Calculations on a Ti atom (in F3Ti; bonded to 3 F, and to 2 O of the surface) of the adsorbed product of the step O-H* + TiF4 → O-TiF3* + HF on hydroxylated anatase TiO2(001), with 4.7 terminal OH per nm² (coverage 0.78 per nm²) with r2SCAN+rVV10 (remark: the real surface's full reconstruction is left out; the product may have lower forms) yield a shortest Ti–F bond of 1.76 Å, a maximum Ti–F bond length of 1.82 Å, a shortest adsorbate–surface Ti–O distance of 1.81 Å, a distance from Ti to the farthest surface O atom bonded to it of 2.17 Å and a z − z(top heavy atom of the adsorbate-free surface) of 1.3 Å.